First-principles data

Within r2SCAN with semicore states, a Ga atom (bonded to 5 O at 1.87 to 2.09 Å) in a-InGaZnO (In:Ga:Zn = 1:4:1) (sample 8, generated by quenching, no defect introduced) (remark: such values missed their lab check; a learned potential made the glass) is found to have a nuclear quadrupole coupling constant C_Q of ⁷¹Ga of -12.6 MHz. Within r2SCAN-D4//ωB97X-D3(BJ), the reactant complex of the gas-phase protolysis Zr(CH3O)Cl3 + CH3OH → Zr(CH3O)2Cl2 + HCl (singlet) (remark: not checked against measurements) is found to have a H − H(separated reactants) at 298 K of -77.2 kJ mol⁻¹. NH$_2$ on Si-terminated NbSi$_2$(10$\bar{1}$2) with 5.9 N atoms per nm² preadsorbed (lateral cell area: 1.53 nm²) was studied in rev-vdW-DF2 (remark: the surface itself rearranges; the layer has a lower arrangement that the search missed), where its minimum bond length from adsorbed-species nitrogen to surface silicon equals 1.78 Å, its minimum bond length from adsorbed-species nitrogen to surface niobium equals 2.38 Å and its N–H bond length in the adsorbate equals 1.02 Å. Within HSE06//r2SCAN+rVV10, the removal of one surface atom as H2O(g) on SrO-terminated tetragonal SrTiO$_3$(001), initially clean, with 5.0 HF nm⁻² adsorbed (A = 1.21 nm² per surface cell) (remark: not checked against measurements; a rebuilt layer, which a real surface needn't reach; an upper bound) is found to have a minimum removal energy over the sites sampled, any ligands coming from the surface of 1.19 eV. Within HSE06 + transition-state theory with a kT/h prefactor, a near-interface C dangling bond with three Si neighbours in SiO$_2$ on the polar 4H-SiC surfaces (0.8 Å into the 4H-SiC from interface 2, the C face, (000-1), of 4H-SiC against SiO2, total charge 0, reaction: C-H → bare C + H on a nearby anion) (remark: one path at one site in one model; this method missed its lab check) is found to have a log10 k$_f$ (k$_f$ in s⁻¹, ZPE-corrected) at 125 °C of -19.9 and a log10 k$_f$ (k$_f$ in s⁻¹, ZPE-corrected) at 400 °C of -6.3. Within r2SCAN+rVV10, the reaction Zn-O + H2O → Zn-OH + H-O of one molecule with one Zn-O bond in ZnSnO$_3$ (amorphous) (one typical site, d(Zn–O) = 2.06 Å, ∠Zn–O–X = 86°, 109° and 118° to this bond, attacked Zn coordination 4 O, leaving O coordination 3 Zn + 1 Sn) (remark: this method missed its lab check on reaction energies; a learned potential made the glass; other bonds change too; the search is unsure in glasses with a metal) is found to have a reaction free energy (25 °C, 1 bar of each gas) of 1.17 eV, a reaction free energy (400 °C, 1 bar of each gas) of 1.84 eV and a reaction free energy (900 °C, 1 bar of each gas) of 2.69 eV. Within r2SCAN+rVV10, the band of the bend of CH bonded to two C and Hf (mixed with the C-C stretch of CH bonded to two C and Hf; the 2nd highest in wavenumber of 5 such; 3 modes per cell) at the reacting site after the step N-H* + Hf(MeCp)2Me(OMe) → N-Hf(MeCp)2(OMe)* + CH4 on β-Si$_3$N$_4$(0001) with 6.0 NH$_2$/nm² and 6.0 NH/nm² (A$_{cell}$ = 1.5 nm²) (remark: such values missed their lab check in r2SCAN+rVV10; the product may have lower forms) is found to have a ν̃_harm of the band's lowest-wavenumber component of 1252 cm-1 and a maximum harmonic wavenumber among the band's modes of 1272 cm-1. The band of the Al-O stretch of OH bonded to Al and Hf (one mode per cell) at the reacting site after the step O-H* + HfCl4 → O-HfCl3* + HCl on AlN(10$\bar{1}$0) with OH and H coadsorbed one per site on all first-layer Al and N atoms respectively (A$_{cell}$ = 0.9 nm²) was studied in DFT (PBEsol) (remark: not checked against measurements; the product may have lower forms), where its absolute IR intensity A per cell (E-field perpendicular to the surface) equals 11 km/mol. Within LAK on r2SCAN geometries, an In atom (neighbours O at 2.11, 2.21, 2.22, 2.23, 2.45 and 2.51 Å; H at 1.92 Å; nearest metal In at 3.33 Å; 1.92 Å from the defect) at an O vacancy with one H 3.8 Å away (charge -1; as H on metal; the missing O was bonded to 3 In; the metals nearest to the vacant site are In at 1.8 Å, In at 1.9 Å, In at 2.2 Å, In at 3.5 Å and In at 3.5 Å) in amorphous In2O3 (remark: such values missed their lab check, which had only other elements; a learned potential made the glass; it may ionize in a larger cell; metals trap two of the electrons, and in HSE06 such forms are almost never as stable as charge +1) is found to have a ¹¹⁵In quadrupolar coupling constant C_Q of 211 MHz and an EFG asymmetry parameter η of 0.47. SiH(GeH$_3$)$_2$-H + NH$_2$O⁻ (aqueous Si-H cleavage, SiGe cluster model) (3 added explicit waters, c(etchant) = 1 mol/L, along the associative path) was studied in LC-ωPBE-D3(BJ)/SMD//B3LYP-D4 (remark: this method missed its lab check; the change with temperature is unreliable), where its log10 of the reaction rate per bond in 1/s from the Eyring equation at 80 °C with 1 M etchant equals -0.3. Within r2SCAN meta-GGA, C on O's site next to interstitial Li in alpha-quartz SiO2 (P3221) (net spin 2 μB at charge +1 and 1 μB at charge 0, in a metastable form at charge +1) (remark: the pair isn't bound at some charges; such energies were too low in their lab check) is found to have a vertical emission energy for radiative electron capture at charge state +1 of 4.37 eV and a vertical photoionisation energy for hole release from charge state +1 of 2.23 eV. Within PBEsol ΔSCF on r2SCAN geometries, interstitial Ag in zinc-blende GaAs (F-43m) (charge +1, atom: As with 4 Ga at 2.46 to 2.54 Å and 1 Ag at 2.88 Å, 2.9 Å from the defect) (remark: such values missed their lab check; one k-point can split like atoms by about 0.3 eV) is found to have an As 3d core-electron binding energy shift (ΔCEBE) relative to the pristine lattice of 0.24 eV. Be migration by the interstitial mechanism in zinc-blende ZnS (F-43m) (path: the lowest for long-range travel, charge +2) was studied in DD-r2SCAN (remark: not checked against measurements), where its minimum eigenvalue of ΔP$_{ij}$ = P$_{ij}$(saddle) − ⟨P$_{ij}$(ground state)⟩, averaged over orientations, P being the elastic dipole tensor (positive for expansion) equals -2.0 eV, its ΔP$_2$ (ΔP$_1$ ≤ ΔP$_2$ ≤ ΔP$_3$), principal values of the saddle-point elastic dipole minus the orientation-averaged ground-state dipole, positive = expansive equals -0.1 eV and its ΔP$_{max}$, largest principal elastic dipole of the transition state after subtracting the orientation-averaged ground-state dipole (positive for dilatation of the crystal) equals 4.0 eV. The recoil ejection of SiBr from the surface of initially bare Si(100), with buckled dimers (p(2×2)), then modified (added Br: 3.4 per nm²) (kick along the outward normal to the group SiBr as a whole, which has 3 Si-Si bonds to the surface and whose Si lies 2.08 Å below the highest atom, 1.18 nm² cell at 0 K) was studied in PBEsol on r2SCAN geometries (remark: the same calculation in r2SCAN missed its lab check on differences between elements' cohesive energies), where its neutral SiBr removal energy at frozen geometry equals 6.00 eV. Within r2SCAN on HSE06 geometries, the point defect Lu$_{\mathrm{Hf}}$ in HfO$_2$ (Pca2$_1$) (charge +1, spin 1, about C1 symmetry, nucleus: O with 3 Hf at 2.13 to 2.27 Å and 1 O at 2.35 Å, 4.41 Å from the atom with the most spin) (remark: a lower, rearranged state exists; the electron may be partly the host's own; in a test radical the isotropic part was over 25% off the all-electron value) is found to have a ¹⁷O isotropic hyperfine coupling constant of -36.4 MHz and a uniaxial hyperfine constant b of the oxygen-17 nucleus (A∥ = a + 2b) of -37.6 MHz. The point defect Mn$_{\mathrm{Sn}}$ in cassiterite (SnO$_2$) (N↑ − N↓ equivalent to 3 μB at q = 0 and 4 μB at q = -1) was studied in DD-r2SCAN + one-dimensional multiphonon theory with HSE06 coupling (remark: from an extrapolated curve; such values missed their lab check badly, and real capture can be far faster), where its direct NMP electron capture cross section, 300 K, charge state 0 equals 3.4e-15 cm².